Task: estimate the transition-state theory on HSE06-D3(BJ)//r2SCAN+rVV10 with a ωB97M-V cluster correction result for the etch step (*N)2(*NH)Si(OH) + HF(g) + H2O(g) → (*N)2(*NH)SiF + H2O(g) + H2O(g) (HF replacing OH, with H2O as the proton's relay) on β-phase Si₃N₄ (0001) surface functionalized with NH₂ at 6.0 groups/nm² and NH at 6.0 groups/nm² (1.50 nm² supercell) (remark: r2SCAN+rVV10 missed its lab check on barriers; a higher saddle may lie on the way).
Answer: log10 of the elementary-step rate constant in s⁻¹ from the adsorbed state at T = 25 °C -17.3, log10 of the elementary-step rate constant in s⁻¹ from the adsorbed state at T = 250 °C -5.0 and log10 of the elementary-step rate constant in s⁻¹ from the adsorbed state at T = 600 °C 1.5

Task: estimate the transition-state theory on RPBE//r2SCAN+rVV10 result for the reaction O-AlMe(OiPr)* + NH3 → O-Al(NH2)(OiPr)* + CH4 (co-reactant's ligand exchange; following O-H* + AlMe2(OiPr) → O-AlMe(OiPr)* + CH4; the grafted Al is bonded to one O and one OH of the surface) on α-cristobalite SiO₂(101) terminated by 4.9 non-geminal single silanol groups per nm² (surface cell area 1.63 nm²) (remark: r2SCAN+rVV10 missed its lab check on barriers).
Answer: log10 k_ads→TS (k in s⁻¹) at 300 °C -0.7 and log10 k_ads→TS (k in s⁻¹) at 400 °C 1.4

Q: What does transition-state theory on HSE06-D3(BJ)//r2SCAN+rVV10 give for the reaction Ge-H* + AlMe3 → Ge-AlMe2* + CH4 (ligand exchange on a hydrogen-ended surface) on H-covered Ge(100)-(2×1) at 1 ML (one H per dimer atom) (surface cell area 1.28 nm²) (remark: not checked against measurements)?
A: The log10 k_ads→TS (k in s⁻¹) at 300 °C is 5.8 and the log10 k_ads→TS (k in s⁻¹) at 400 °C is 6.8.

Task: estimate the transition-state theory on HSE06-D3(BJ)//r2SCAN+rVV10 result for the reaction Si2H6(g) → Si2H5* + H* (dissociative adsorption) at two bonded surface atoms (bare Ge and bare Ge) on H-terminated Si(110) except at the reaction site (surface cell area 1.25 nm²) (remark: r2SCAN+rVV10 missed its lab check on barriers).
Answer: log10 k_ads→TS (k in s⁻¹) at 800 °C 8.9 and log10 k_ads→TS (k in s⁻¹) at 1000 °C 9.4

Task: estimate the transition-state theory on HSE06-D3(BJ)//r2SCAN+rVV10 result for the reaction Ge2H6(g) + H* → GeH3* + GeH4(g) (exchange with a surface group; the two bonds swap partners) at a surface Si atom on hydrogen-terminated Si(001)-2×1 surface, in-plane strain −3.0% (positive = tensile) (surface cell area 2.22 nm²) (remark: not checked against measurements; a lower path may exist).
Answer: log10 k_ads→TS (k in s⁻¹) at 800 °C 1.0 and log10 k_ads→TS (k in s⁻¹) at 1000 °C 2.9

Task: estimate the transition-state theory on ωB97M-V//r2SCAN+rVV10 result for the etch step *OH + *OH → *O + H2O(g) (H2O forming from OH and a neighbouring OH; once the site has reacted with 2 HF) on bare (0001) face of alpha-phase Al₂O₃ (surface unit cell of 1.37 nm²) (remark: not checked against measurements; the initial surface may have a lower form; the products lie above the transition state).
Answer: log10 of the rate constant for crossing the barrier (in s⁻¹) at 25 °C -12.4, log10 of the rate constant for crossing the barrier (in s⁻¹) at 250 °C -1.2 and log10 of the rate constant for crossing the barrier (in s⁻¹) at 600 °C 4.8

Task: estimate the transition-state theory on r2SCAN+rVV10 result for the reaction 2 N (adatoms) → N2(g) (desorption of a group V dimer) at two adatoms in neighbouring hollows (bare N and bare N) on clean GaN(0001) with N adatoms, strained by +1.5% in its plane (not counting the cost of moving one adatom there from the 2×2 pattern, 1.08 nm² cell) (remark: not checked against measurements; a spin crossing wasn't calculated; its electronic state is in doubt).
Answer: log10 of the rate constant in s⁻¹ at 700 °C -1.2, log10 of the rate constant in s⁻¹ at 900 °C 1.3 and log10 of the rate constant in s⁻¹ at 1100 °C 3.2

Q: What does transition-state theory on r2SCAN+rVV10 give for the reaction NMe2* → NMe* + CH3* (ligand's decomposition on a metal; following HNMe2 → NMe2* + H) on bare Ru(0001) (1.01 nm² cell) (remark: a lower path may exist)?
A: The log10 of the rate constant in s⁻¹ at 100 °C is -6.4, the log10 of the rate constant in s⁻¹ at 200 °C is -2.3, the log10 of the rate constant in s⁻¹ at 300 °C is 0.4 and the log10 of the rate constant in s⁻¹ at 400 °C is 2.4.

Q: What does transition-state theory on ωB97M-V//r2SCAN+rVV10 give for the ligand transfer O* + Hacnac → O-H* + acnac* (acnac = 4-iminopent-2-en-2-olate), which hands acnac to a top Hf atom (originally bonded to 5 O) on bare amorphous HfO₂ surface (surface unit cell of 1.19 nm²) (remark: not checked against measurements; one patch of a glass that a learned potential made)?
A: The log10 k_ads→TS (s⁻¹) at 150 °C, adsorbed state as reactant is 8.3, the log10 k_ads→TS (s⁻¹) at 250 °C, adsorbed state as reactant is 9.1 and the log10 k_ads→TS (s⁻¹) at 350 °C, adsorbed state as reactant is 9.7.

Q: What does transition-state theory on HSE06-D3(BJ)//r2SCAN+rVV10 give for the reaction H* + H* → H2(g) (recombinative desorption) at the two atoms of one dimer (Si-H and Si-H) on otherwise clean Si(001)-2×1, with one Ga atom in the nearest like top site that isn't bonded to the site (2.36 nm² cell) (remark: r2SCAN+rVV10 missed its lab check on barriers)?
A: The log10 of the rate constant in s⁻¹ at 400 °C is -4.9, the log10 of the rate constant in s⁻¹ at 600 °C is -0.7, the log10 of the rate constant in s⁻¹ at 800 °C is 1.9 and the log10 of the rate constant in s⁻¹ at 1000 °C is 3.8.

Q: What does transition-state theory on rev-vdW-DF2//r2SCAN+rVV10 give for the reaction HfCl4 → HfCl3* + Cl* (dissociative adsorption) on clean W(110) (surface cell area 1.13 nm²) (remark: r2SCAN+rVV10 missed its lab check on barriers; a lower path may exist)?
A: The log10 k_ads→TS (k in s⁻¹) at 100 °C is 11.0, the log10 k_ads→TS (k in s⁻¹) at 200 °C is 11.3, the log10 k_ads→TS (k in s⁻¹) at 300 °C is 11.5 and the log10 k_ads→TS (k in s⁻¹) at 400 °C is 11.6.